Within DFT (PBE), NaTl-type GaLi (remark: doubtful) is found to have a density of states within about 0.2 eV of the Fermi level of 0.128 states/eV per atom.

Within AM05, orthorhombic Ru3Sb (#59) is found to have a density of states within about 0.2 eV of the Fermi level of 0.984 states/eV per atom.

tetragonal NbO3Sr (in the SrRuO3 lattice) was studied in DFT (PBE), where its density of states within about 0.2 eV of the Fermi level equals 0.249 states/eV per atom.

Experiment gives Mg (P63/mmc) a shear modulus of 16.2 GPa and a Young's modulus of 44.8 GPa (cast). Within AM05, face-centered cubic magnesium is found to have a density of states within about 0.2 eV of the Fermi level of 0.463 states/eV per atom, a shear modulus (Hill average) of 17.18 GPa, a Young's modulus (Hill average) of 44.77 GPa, an elastic constant C11 of 49.16 GPa, an elastic constant C12 of 32.13 GPa and an elastic constant C44 of 27.40 GPa.

Within AM05, cubic BiO6Sr2Ti (#225) is found to have a density of states within about 0.2 eV of the Fermi level of 0.199 states/eV per atom.

HfTe2 (P-3m1) was studied in PBE+D3(BJ), where its density of states within about 0.2 eV of the Fermi level equals 0.294 states/eV per atom, its mean Fermi velocity equals 5.138 10⁵ m/s, its Drude plasma energy (mean over directions) equals 2.895 eV, its Drude plasma energy (in the basal plane) equals 3.285 eV, its Drude plasma energy (along c) equals 1.886 eV and its resistivity times mean free path, ρλ (mean over directions) equals 32.89 10⁻¹⁶ Ω m².

A 2D sheet of FeI2 (iron(II) iodide) was studied in DFT (PBE), where its density of states within about 0.2 eV of the Fermi level equals 1.100 states/eV per atom, its spin polarisation near the Fermi level equals -99.95 % and its largest spin moment on one atom equals 3.451 μB.

A 2D sheet of GeSe2 (germanium diselenide) was studied in PBE+SOC, where its density of states within about 0.2 eV of the Fermi level equals 0.283 states/eV per atom.

trigonal CuGaOS (#156) was studied in DFT (PBE), where its density of states within about 0.2 eV of the Fermi level equals 0.344 states/eV per atom.

rhombohedral Eu2OTe (#166) (uniaxial strain ε = +2.4% along [11-20]) was studied in DFT (PBE) (remark: doubtful), where its density of states within about 0.2 eV of the Fermi level equals 0.562 states/eV per atom and its spin polarisation near the Fermi level equals 95.12 %.

Within r2SCAN meta-GGA, hexagonal CuLuSn (#186) ((10-10) plane strained biaxially by +1.6%, remaining dimensions unchanged) is found to have a density of states within about 0.2 eV of the Fermi level of 0.130 states/eV per atom, an energy relative to the unstrained cell of 5.623 meV/atom and a mean in-plane stress, positive in tension of 3.080 GPa.

RuNbSe4 (P-6m2) was studied in rev-vdW-DF2, where its density of states within about 0.2 eV of the Fermi level equals 0.812 states/eV per atom.

Within PBE+SOC, orthorhombic AgW2 (#69) (uniaxial strain ε = -1.5% along [100]) is found to have a density of states within about 0.2 eV of the Fermi level of 0.685 states/eV per atom and a mean Fermi velocity of 4.623 10⁵ m/s.

Within DFT (PBE), tetragonal AsCeCrS (#129) (remark: doubtful) is found to have a density of states within about 0.2 eV of the Fermi level of 0.682 states/eV per atom.

Within DFT (PBE), trigonal AlCHfTa (#164) (uniaxial strain ε = +2.4% along [0001]) is found to have a density of states within about 0.2 eV of the Fermi level of 0.338 states/eV per atom, an energy relative to the unstrained cell of 6.461 meV/atom and a uniaxial stress, positive in tension of 5.324 GPa.

cubic ReW3 (#223) was studied in optB88-vdW, where its density of states within about 0.2 eV of the Fermi level equals 0.860 states/eV per atom.